a shorted capacitor of wurtzite Al0.67Sc0.33N (0001) between Ti-ended TiN(111) electrodes, 8 cation planes thick, ordered alloy with zigzag chains of the rarer cation, rock-salt TiN strained to fit the film, abrupt single-domain model, with Sc in place of all the outermost cations at its top interface / PBEsol with a finer k-mesh on r2SCAN+rVV10 geometries (remark: not checked against measurements; the electrode is strained by up to 5.6%) / energy difference between polarization states (up minus down): 0.47 J/m²
short-circuited Pd(001)/PbZr<sub>0.5</sub>Ti<sub>0.5</sub>O<sub>3</sub>(001)/Pd(001) capacitor with a tetragonal P4mm film, 16 cation planes thick, ending in (Zr,Ti)O2 below and PbO above, ordered alloy, fcc Pd strained to fit the film, single domain / LDA on r2SCAN+rVV10 geometries (remark: not checked against measurements; an interface reacted) / energy difference between polarization states (up minus down): -0.81 J/m²
(001)-oriented polar orthorhombic Hf<sub>0.5</sub>Zr<sub>0.5</sub>O<sub>2</sub> (space group Pca2_1) between short-circuited nitrogen-terminated TiN(111) electrodes, 8 cation planes thick, ordered alloy, rock-salt TiN strained to fit the film, abrupt single-domain model, polarization counted from cubic fluorite, with 1 O added for each outermost cation at its top interface / PBEsol on r2SCAN+rVV10 geometries (remark: not checked against measurements; an electrode reconstructed) / energy difference between polarization states (up minus down): 0.06 J/m²
capacitor at V = 0 (film: wurtzite AlN (0001), both electrodes: TiN (111) with Ti termination), 8 cation planes thick, rock-salt TiN strained to fit the film, abrupt single-domain model, with 1/3 N removed for each outermost cation at its top interface / RPBE on r2SCAN+rVV10 geometries (remark: not checked against measurements) / energy difference between polarization states (up minus down): -0.04 J/m²
a shorted capacitor of polar (Pca21) Hf0.5Zr0.5O2 (001) between O-ended RuO2(100) electrodes, 8 cation planes thick, ordered alloy, rutile RuO2 strained to fit the film, abrupt single-domain model, polarization counted from cubic fluorite, with 1/2 O added and 1/2 H added for each outermost cation at its top interface / spin-polarized r2SCAN+rVV10 on geometries relaxed without spin (remark: not checked against measurements; an energy is sensitive to spin) / energy difference between polarization states (up minus down): -0.85 J/m²
(001)-oriented polar orthorhombic Hf<sub>0.5</sub>Zr<sub>0.5</sub>O<sub>2</sub> (space group Pca2_1) between short-circuited tantalum-terminated TaN(111) electrodes, 8 cation planes thick, ordered alloy, rock-salt TaN strained to fit the film, abrupt single-domain model, polarization counted from cubic fluorite, with 1/2 O removed and 1/2 N added for each outermost cation at its top interface / r2SCAN+rVV10 (remark: not checked against measurements; an electrode reconstructed) / energy difference between polarization states (up minus down): 0.82 J/m² / top-electrode voltage at which both polarization states are equally stable (to first order): -0.79 V
metal–ferroelectric–metal stack (P4mm BaTiO<sub>3</sub> (001) film, VN (001) electrodes, short-circuited), slab of 16 cation planes, bottom termination TiO<sub>2</sub>, top termination BaO, rock-salt VN electrodes adopting the film's in-plane lattice constant, abrupt, single-domain / RPBE on r2SCAN+rVV10 geometries (remark: not checked against measurements) / energy difference between polarization states (up minus down): -0.36 J/m²
ferroelectric orthorhombic (Pca2_1) Hf<sub>0.5</sub>Zr<sub>0.5</sub>O<sub>2</sub>(111) sandwiched between short-circuited Rh(111) electrodes, 6 cation planes thick, ordered alloy, fcc Rh strained to fit the film, abrupt single-domain model, polarization counted from cubic fluorite, with 1/2 H added for each outermost cation at its top interface / PBEsol with a finer k-mesh on r2SCAN+rVV10 geometries (remark: not checked against measurements) / energy difference between polarization states (up minus down): -0.20 J/m²
ferroelectric Pca2_1 ZrO<sub>2</sub>(001) film sandwiched between W(110) electrodes under short-circuit conditions, 8 cation planes thick, bcc W strained to fit the film, abrupt single-domain model, polarization counted from cubic fluorite, with 1/2 H added for each outermost cation at its top interface / PBEsol with a finer k-mesh on r2SCAN+rVV10 geometries (remark: not checked against measurements) / energy difference between polarization states (up minus down): -0.10 J/m²
(001)-oriented polar orthorhombic ZrO<sub>2</sub> (space group Pca2_1) between short-circuited titanium-terminated TiN(111) electrodes, 8 cation planes thick, rock-salt TiN strained to fit the film, abrupt single-domain model, polarization counted from cubic fluorite, with 1/2 H added for each outermost cation at its top interface / LDA on r2SCAN+rVV10 geometries (remark: not checked against measurements) / energy difference between polarization states (up minus down): -0.13 J/m²
a shorted capacitor of polar (Pca21) Hf0.5Zr0.5O2 (001) between W(110) electrodes, 8 cation planes thick, ordered alloy, bcc W strained to fit the film, abrupt single-domain model, polarization counted from cubic fluorite, with Ta in place of the metal of the electrode's first plane at its top interface / PBEsol with a finer k-mesh on r2SCAN+rVV10 geometries (remark: not checked against measurements) / energy difference between polarization states (up minus down): 0.56 J/m²